DFT results

compound & system & method & remark & result \\
\hline
amorphous phase of In-Ga-Zn-O with 2:3:1 cation stoichiometry & hydroxyl's O at interstitial H (charge -1; with two electrons trapped on metals) & LAK on r2SCAN geometries & such values missed their lab check; a learned potential made the glass; some sites may ionize in a larger cell; some sites aren't minima in HSE06; some sites include a lasting rearrangement of the glass; most sites are probably less stable than at charge +1 & mean abs(C_Q) of ¹⁷O bonded to 2 In and 1 Zn (4 sites) 4.94 MHz; ¹⁷O quadrupole coupling constant magnitude C_Q averaged over the 3 sites where the ¹⁷O bonds to 3 In 5.49 MHz; mean abs(C_Q) of ¹⁷O bonded to 1 In and 1 Ga (7 sites) 6.00 MHz; mean abs(C_Q) of ¹⁷O bonded to 1 In and 1 Zn (3 sites) 5.78 MHz \\
amorphous phase of In-Ga-Zn-O with 1:4:1 cation stoichiometry & hydroxyl's O at an O vacancy holding two H (charge +2) & LAK on r2SCAN geometries & such values missed their lab check; a learned potential made the glass; some sites aren't minima in HSE06; some sites include a lasting rearrangement of the glass & absolute value of C_Q(¹⁷O), averaged over 9 sites 5.44 MHz; ¹⁷O NMR quadrupolar coupling magnitude abs(C_Q), lowest of 9 sites 4.18 MHz; maximum magnitude of the ¹⁷O quadrupolar coupling constant C_Q over 9 sites 7.02 MHz; 1σ width of the distribution of oxygen-17 quadrupolar coupling (C_Q) magnitudes over 9 sites 1.03 MHz \\
amorphous In-Ga-Zn oxide (In:Ga:Zn = 4:1:1) & O atom (of those within 4 Å) whose 1s level changes most at an O vacancy (charge +2) & LAK on r2SCAN geometries & such values missed their lab check; a learned potential made the glass; some sites include a lasting rearrangement of the glass & absolute value of C_Q(¹⁷O), averaged over 31 sites 3.44 MHz; ¹⁷O NMR quadrupolar coupling magnitude abs(C_Q), lowest of 31 sites 0.89 MHz; maximum magnitude of the ¹⁷O quadrupolar coupling constant C_Q over 31 sites 5.90 MHz; 1σ width of the distribution of oxygen-17 quadrupolar coupling (C_Q) magnitudes over 31 sites 1.39 MHz; mean abs(C_Q) of ¹⁷O bonded to 2 In and 1 Ga (5 sites) 4.81 MHz; mean abs(C_Q) of ¹⁷O over 4 sites coordinated by 2 In, 1 Ga and 1 Zn 2.70 MHz \\
a-InGaO (In:Ga = 2:1) & hydroxyl's O at an O vacancy holding two H (charge +2) & r²SCAN & such values missed their lab check; a learned potential made the glass; some sites include a lasting rearrangement of the glass & absolute value of C_Q(¹⁷O), averaged over 8 sites 5.49 MHz; ¹⁷O NMR quadrupolar coupling magnitude abs(C_Q), lowest of 8 sites 3.33 MHz; maximum magnitude of the ¹⁷O quadrupolar coupling constant C_Q over 8 sites 6.54 MHz; 1σ width of the distribution of oxygen-17 quadrupolar coupling (C_Q) magnitudes over 8 sites 0.97 MHz \\